Within DFT-LDA, w-AlN:In with In at 33.3% of cation sites (biaxially strained (-2%) (0001) film, single Al32In16N48 SQS, coherent polarization reversal through the layered hexagonal phase) (remark: the same calculation in r2SCAN+rVV10 missed its lab check; real films switch at far lower fields) is found to have an intrinsic coercive field from the path's steepest slope (forward) of 53.9 MV/cm and an intrinsic coercive field from the path's steepest slope (backward) of 55.0 MV/cm.
the gas-phase dissociation Si(CH2SiMe3)(OMe)3 → Si(OMe)3 + CH2SiMe3 was studied in B2GP-PLYP-D3(BJ)//ωB97X-D3(BJ) (remark: not checked against measurements), where its bond dissociation energy at 0 K equals 4.16 eV.
Within ωB97M-V//PBE0-D3(BJ), the gas-phase reaction InH2(OEt) → InH3 + MeCHO (remark: not checked against measurements) is found to have an activation enthalpy at 298 K (one step) of 104.2 kJ/mol, a Gibbs energy of activation at 298 K and 1 bar (one step) of 107 kJ/mol, a Gibbs energy of activation at 500 K and 1 bar (one step) of 109 kJ/mol and a Gibbs energy of activation at 700 K and 1 bar (one step) of 110 kJ/mol.
Within ωB97M-V//r²SCAN+rVV10, H2O2(ads) on bare monoclinic-phase HfO2(-111) (coverage 0.76 per nm², reacted: split into O2H (on Hf) and H (on O), 1 O-H bond opened) (remark: other products may be lower) is found to have a reactive adsorption energy from the gas (negative if exothermic) of -2.29 eV.
Within transition-state theory on ωB97M-V//r²SCAN+rVV10, the reaction N-H* + Ru(EtCp)2 → N-Ru(EtCp)* + EtCpH (Ru(EtCp)2 = bis(ethylcyclopentadienyl)ruthenium) at a full inhibitor layer of acetic acid (bound by AcOH + NH2* → C2H3O2* + NH3; 4.3 per nm²), less one molecule per cell, on amorphous Si3N4 with 4.3 NH2 and 4.3 NH per nm² (1.16 nm² cell, gas at 10 Pa) (remark: not checked against measurements; a spectator ligand has slipped on or left its metal; an unconfirmed saddle; its edge-sharing tetrahedra may be unusually reactive; one patch of a glass that a learned potential made; the slab has a lower form; with estimated vibrations) is found to have a Arrhenius activation energy of the reaction from the adsorbed state (250 °C) of 3.48 eV, a log10 of the rate constant of the reaction from the adsorbed state in s⁻¹ (250 °C) of -20.6, a log10 of the reverse rate constant in s⁻¹ (250 °C) of 3.4 and a log10 of the reaction probability per collision (250 °C) of -29.1.
the gas-phase reaction SiCl3(NEtMe) → SiCl3 + NEtMe was studied in a collision-limit estimate on ωB97M-V//PBE0-D3(BJ) (remark: not checked against measurements), where its log10 of an upper bound on the high-pressure rate constant in s⁻¹ (200 °C) equals -25.4, its log10 of an upper bound on the high-pressure rate constant in s⁻¹ (300 °C) equals -17.5 and its log10 of an upper bound on the high-pressure rate constant in s⁻¹ (400 °C) equals -12.0.
Within scalar-relativistic CCSD(T), a single gas-phase pair of neutral Sr and Te atoms (ΔE = E_pair − ΣE_atom, lowest electronic state identified) (remark: not checked against measurements) is found to have an interaction energy (2.6 Å apart) of -2.079 eV.
The band of the scissor of NH2 bonded to Al (4 modes per cell) at the reacting site before the step N-H* + Hf(NMe2)4 → N-Hf(NMe2)3* + HNMe2 on AlN(10-10), with one NH2 on each top Al and one H on each top N (0.9 nm² cell) was studied in DFT (PBEsol) (remark: not checked against measurements), where its infrared intensity (per cell, field normal to the surface) equals 64 km/mol.
Within r²SCAN+rVV10, the band of the torsion of SiH2 bonded to Si (mixed with the rock of SiH2 bonded to Ge and Si; Ge-Si stretch of SiH2 bonded to Ge and Si; the higher in wavenumber of 2 such; one mode per cell) at the reacting site after the step Si2H6(g) → Si2H5* + H* (at the two atoms of one dimer (bare Si and bare Ge)) on clean, 2×1-reconstructed (001) face of silicon (supercell cross-section 2.4 nm²) (remark: the product may have lower forms) is found to have a share of the named motion in the band of 25 %.
Within r²SCAN with HSE06 band edges, Cr_Al in Al3 N4 Y1 (Cm, #8) (ordered compound, not a random alloy, Wyckoff site 2a, 4 × N at d_avg = 1.95 Å) (remark: less sure for a partly filled d or f shell; an unsure finite-size correction; the host's gap may be too narrow; this method missed its lab check) is found to have a transition level above valence band (+3/+2) of 0.43 eV and a transition level below conduction band (+3/+2) of 3.28 eV.
the reaction cyclo[C(CCH)CCHCHCHCH]* → cyclo[CCCHCHCHCH]* + CHC* on Ru(10-15) was studied in optB88-vdW//rev-vdW-DF2 (remark: the same calculation in rev-vdW-DF2 missed its lab check), where its activation barrier from the adsorbed reactant equals 1.33 eV.
interstitial Al in amorphous MgAl2O4 (charge state q = +1, electron chemical potential at midgap, average over the cells' most stable sites) was studied in r²SCAN+rVV10 on r²SCAN geometries (remark: not checked against measurements; a learned potential made the glass), where its solution energy (against bulk Al) equals 0.64 eV and its solution energy (against a free Al atom) equals -3.10 eV.
Substitutional Co on the Ni sublattice at an anti-phase boundary on (112) in Al1 Ni1 (Pm-3m, #221) (displacement vector 1/2[11-1]) was studied in DFT (r2SCAN), where its magnetic moment of Co (on the site nearest the fault plane) equals 1.43 μB and its magnetic moment of Co (far from the fault) equals 1.12 μB.
An O atom (bonded to 3 In and 1 Ga at 1.95 to 2.31 Å) in am-InGaZnO4 (melt-quench model no. 1, without defects) was studied in r²SCAN with semicore states (remark: such values missed their lab check; a learned potential made the glass), where its quadrupole coupling C_Q of ¹⁷O equals 2.29 MHz.
Within DFT (r2SCAN), Cl_F in tetragonal MgF2 is found to have a Bader charge of the Cl atom (defect charge +2) of 0.41 e, a Bader charge of the Cl atom (defect charge +1) of -0.18 e and a Bader charge of the Cl atom (defect charge 0) of -0.83 e.
the addition channel of the gas-phase WOCl4 + SiH2Cl2 reaction leading to W(SiH2ClO)Cl5 was studied in transition-state theory with Eckart tunneling on r²SCAN-D4//ωB97X-D3(BJ) (remark: not checked against measurements; may be far slower at low pressure), where its log10 of the rate constant in cm³ molecule⁻¹ s⁻¹ (100 °C, high-pressure limit) equals -26.4, its log10 of the rate constant in cm³ molecule⁻¹ s⁻¹ (200 °C, high-pressure limit) equals -24.0, its log10 of the rate constant in cm³ molecule⁻¹ s⁻¹ (300 °C, high-pressure limit) equals -22.4 and its log10 of the rate constant in cm³ molecule⁻¹ s⁻¹ (400 °C, high-pressure limit) equals -21.3.
Within r²SCAN+rVV10, MoCl5 adsorbed on a full inhibitor layer of (dimethylamino)trimethylsilane (bound by SiMe3(NMe2) + H* → SiC3H9* + C2H7N; 2.8 per nm²), less one molecule per cell, on non-crystalline SiO2 with 4.1 surface OH groups per square nanometer (simulation cell cross-section 1.45 nm²) (remark: one patch of a glass that a learned potential made; the slab has a lower form) is found to have a shortest distance from the molecule's Cl to the surface's Si of 3.53 Å, a height of the precursor's Mo above the undisturbed layer's top heavy atom of 0.4 Å and a net Bader charge of the adsorbed molecule of 0.00 e.
Within transition-state theory on r²SCAN+rVV10, the reaction [C2H5O]* + Ru(EtCp)2 → EtCp* + [C2H5O]Ru(EtCp) (Ru(EtCp)2 = bis(ethylcyclopentadienyl)ruthenium) at a full inhibitor layer of ethanol (bound by EtOH + OH* → C2H5O* + H2O; 4.7 per nm²) on non-crystalline Ta2O5 with 4.7 surface OH groups per square nanometer (lateral cell area 1.27 nm², under 10 Pa of gas) (remark: not checked against measurements; from a constrained structure, not a true saddle; one patch of a glass that a learned potential made; the products lie above the transition state; the separated products may be too high; the slab has a lower form; with estimated vibrations) is found to have a log10 of the net rate per site in s⁻¹, ignoring competing reactions (150 °C) of -28.0, a log10 of the net rate per site in s⁻¹, ignoring competing reactions (250 °C) of -23.0 and a log10 of the net rate per site in s⁻¹, ignoring competing reactions (350 °C) of -19.6.
Within LAK + a wind-force scattering model, the jump of one host Al atom into a neighboring Al vacancy in Pd2Al3 (P-3m1) (3.05 Å jump with fractional vector 0.33, 0.67, -0.35, from the 1a Al site to the 2d Al site) (remark: the same calculation in r2SCAN missed its lab check; its sign is often wrong in transition metals) is found to have an electron-wind coefficient K, the wind's effective charge times the resistivity (negative if pushed along the electron flow) (current along the jump) of -104 μΩ cm.
Bis(ethylcyclopentadienyl)ruthenium adsorbed on a full inhibitor layer of (dimethylamino)trimethylsilane (bound by SiMe3(NMe2) + H* → SiC3H9* + C2H7N; 2.7 per nm²) on amorphous Al2O3 with 7.2 OH per nm² (1.11 nm² cell) was studied in r²SCAN+rVV10 (remark: not checked against measurements; one patch of a glass that a learned potential made; the slab has a lower form), where its molecular adsorption energy (negative if bound) equals -0.76 eV.
Within ωB97M-V/SMD//B3LYP-D4, the first transition state in the aqueous cleavage of the B-O bond of B(OH)2-OSi(OH)3 (a cluster model of borosilicate glass) by NH3 (3 further explicit waters, etchant at 1 mol/L, associative path; at this point: B-N forms) is found to have a B-O Wiberg bond order (bond to the leaving group) of 0.93, an intrinsic atomic orbital charge on the central B of 0.94 e, an intrinsic atomic orbital charge on the leaving O of -0.87 e and a B-N Wiberg bond order (forming bond) of 0.11.
the gas-phase ion-pair formation e⁻ + EtPO3H2 → PO(OH)2⁻ + C2H5⁺ + e⁻ (parent molecule: ethylphosphonic acid) was studied in PBE0-D3(BJ)//ωB97X-D3(BJ) (remark: not checked against measurements), where its thermochemical threshold energy at 0 K equals 9.68 eV.
A Zn atom (neighbours O at 1.92, 1.92 and 2.00 Å; nearest metal Ga at 2.62 Å; 4.79 Å from the defect) at an O vacancy holding one H (charge 0; as H on metal; the missing O was bonded to 2 Ga and 1 Zn; nearest metals Zn at 1.8 Å, Ga at 1.8 Å, Ga at 2.4 Å, Ga at 3.0 Å and Ga at 3.3 Å) in Ga-Zn-O in the amorphous phase (Ga:Zn at. ratio 2:1) was studied in LAK on r²SCAN geometries (remark: a learned potential made the glass; this form is never the stable one in HSE06), where its net s spin on the atom (in its PAW sphere) equals 0.027 electrons, its net p spin on the atom (in its PAW sphere) equals 0.041 electrons and its net d spin on the atom (in its PAW sphere) equals 0.022 electrons.
Within ωB97X-D3(BJ), gaseous SbO2Cl⁺ (doublet, cation of: chlorodioxoantimony) is found to have a shortest Sb-O distance (center to ligand) of 1.764 Å, a longest Sb-O distance (center to ligand) of 1.917 Å, a Sb-Cl distance of 2.208 Å, a smallest Cl-Sb-O angle of 102 degrees, a largest Cl-Sb-O angle of 132 degrees and a O-Sb-O angle of 126 degrees.
N_i in W (Im-3m, #229) was studied in DFT (PBEsol) (remark: not checked against measurements), where its formation energy relative to that of N's most stable site equals 0.00 eV.
Ti(NH2)Cl4* → Ti(NH)Cl4* + H* on N/Ti-terminated TiN(100) was studied in rev-vdW-DF2 (remark: this method puts whole depositions too far uphill), where its reaction energy (each species adsorbed separately) equals 0.88 eV.
Within RPBE-D3//r²SCAN+rVV10, SiMe3(NHSiMe3) adsorbed on fluorinated wurtzite ZnO(10-10), with 11.9 F per nm² (adsorbed as the whole molecule, 0.50 per square nanometre) (remark: not checked against measurements; the surface is metastable, as it has a lower form; a bond of the surface opens) is found to have an adsorption energy (negative if bound) of -1.59 eV.
Ti-substituted Pca2₁ HfO2, 6.25% of cation sites ((001) film with εxx = εyy = +1% in the film plane, one quasirandom Hf30Ti2O64 supercell, monodomain, index 1 for the long axis, index 3 for the polarization direction relative to fluorite) was studied in DFT-LDA (remark: not checked against measurements), where its piezoelectric constant e33 equals -1.92 C/m², its piezoelectric constant e31 equals -2.28 C/m², its piezoelectric constant e32 equals -1.75 C/m², its piezoelectric constant e15 equals -0.44 C/m² and its piezoelectric constant e24 equals 0.64 C/m².
Within ωB97M-V//ωB97X-D3(BJ), the exchange reaction SiBr4(g) + SiH3N(CH3)2(g) → SiBr3N(CH3)2(g) + SiH3Br(g) (remark: not checked against measurements) is found to have a reaction enthalpy at 298 K of -35.8 kJ/mol, a Gibbs energy of reaction at 100 °C and 1 bar of -39.7 kJ/mol, a Gibbs energy of reaction at 200 °C and 1 bar of -40.4 kJ/mol, a Gibbs energy of reaction at 300 °C and 1 bar of -41.2 kJ/mol and a Gibbs energy of reaction at 400 °C and 1 bar of -41.9 kJ/mol.
FE BaTiO3 (tetragonal, P4mm, (001) orientation) between the Ni-terminated faces of two NiAl(001) electrodes shorted together (17 cation planes thick, ending in TiO2, CsCl-type NiAl strained to fit the film, abrupt single-domain model, at the interface that the polarization points toward) was studied in r²SCAN+rVV10 (remark: not checked against measurements), where its areal density of contacts from the film's O to the electrode's Ni equals 12.7 per nm², its shortest length of contacts from the film's O to the electrode's Ni equals 1.89 Å, its mean length of contacts from the film's O to the electrode's Ni equals 1.89 Å, its areal density of contacts from the film's Ti to the electrode's Ni equals 25.4 per nm², its shortest length of contacts from the film's Ti to the electrode's Ni equals 2.72 Å and its mean length of contacts from the film's Ti to the electrode's Ni equals 2.72 Å.
Within r²SCAN+rVV10, a neutral P atom on Si's site in (2×1) phase of H-covered Si(001) (periodic surface cell, 2.36 nm²) is found to have a mean length of the P atom's bonds to the host (in the top atomic layer) of 2.33 Å, a mean length of the P atom's bonds to the host (in the second atomic layer) of 2.34 Å, a mean length of the P atom's bonds to the host (in the third atomic layer (between the dimer rows)) of 2.38 Å, a mean length of the P atom's bonds to the host (in the third atomic layer (under a dimer row)) of 2.32 Å, a mean length of the P atom's bonds to the host (in the fourth atomic layer (between the dimer rows)) of 2.37 Å and a mean length of the P atom's bonds to the host (in the fourth atomic layer (under a dimer row)) of 2.32 Å.
Within transition-state theory on optB88-vdW//r²SCAN+rVV10, the reaction MoCl5 → MoCl4* + Cl* at a full inhibitor layer of acetylacetone (enol) (bound by Hacac → C5H7O2* + ½ H2; 3.3 per nm²), less one molecule per cell, on clean Mo(110) (lateral cell area 1.54 nm², under 10 Pa of gas) (remark: not checked against measurements; an unconfirmed saddle; the product can fall back, so it assumes a further step that takes 1 s; with estimated vibrations) is found to have a log10 of the net rate per site in s⁻¹, ignoring competing reactions (250 °C) of -4.5, a log10 of the net rate per site in s⁻¹, ignoring competing reactions (400 °C) of -3.5 and a log10 of the net rate per site in s⁻¹, ignoring competing reactions (550 °C) of -2.8.